Computed values

| Crystal | Space group | Method | B0 [GPa] |
|---|---|---|---|
| α-Pb3V2O8 | C2 | r2SCAN | 38 |
| Rb2MgBr4 | I4/mmm | r²SCAN+rVV10 | 21 |
| tetragonal LaZnAl₃ | I4mm | r2SCAN | 77 |
| LiBa2CuF6 | Fm-3m | r2SCAN | 78 |
| In2SbAs | P-4m2 | r2SCAN | 50 |
| LuNiIn | P-62m | r2SCAN | 100 |
| rhombohedral NdScN₂ | R3̄m | PBE | 159 |
| hexagonal LiOs₂Ir₂ | P6₃/mmc | r2SCAN | 226 |
| CaSi3 | I4/mmm | r2SCAN | 62 |
| cubic PtBeSi | F4̄3m | r2SCAN | 168 |
| TiTa2B4 | Immm | r2SCAN | 286 |
| cubic CrMnOsGa | F4̄3m | r2SCAN | 174 |